DFT results

Formula; Symmetry; Theory; Optimally tuned short-range exact-exchange fraction [%]; Mean-square spread of the Wannier orbital chosen for optimal tuning [Å²]
NaCa3AlAs2Se2; C2/c, no. 15; an optimally tuned hybrid (PBE-based); 31.7; 3.05
MgIn2SeS3; P4_1, no. 76; an optimally tuned hybrid (PBE-based); 30.2; 1.96
Zn2OH(OH); Pmn2_1, no. 31; an optimally tuned hybrid (PBE-based); 45.8; 1.65
Ca6Cd2As2S5; R-3m, no. 166; an optimally tuned hybrid (PBE-based); 24.4; 4.00
As4S3; P2_1/m, no. 11; an optimally tuned hybrid (PBE-based); 31.3; 4.33
Sc2Te3; Fddd; an optimally tuned hybrid (PBE-based); 34.0; 3.30
KBaNbS4; Pnma, no. 62; an optimally tuned hybrid (PBE-based); 27.7; 2.28
LiMg2AlTe4; I-42m; an optimally tuned hybrid (PBE-based); 42.4; 3.06